## GaN(0001) with OH on three of every four top Ga atoms and H$_2$O on the fourth, with adsorbed PH$_3$, associative (non-dissociative) adsorption at 0.95 nm⁻²
r²SCAN+rVV10 results
remark: the slab has an unscreened polarization field; the surface is metastable, as it has a lower form
shortest nonbonded distance from adsorbate P to surface H: 2.41 Å
largest change in P-H bond length on adsorption: -0.006 Å

## PEt3 adsorbed on hydroxylated α-Al2O3(0001), with 15.3 bridging OH per nm², associative (non-dissociative) adsorption at 0.73 nm⁻²
r²SCAN+rVV10 results
shortest nonbonded distance from adsorbate P to surface H: 2.48 Å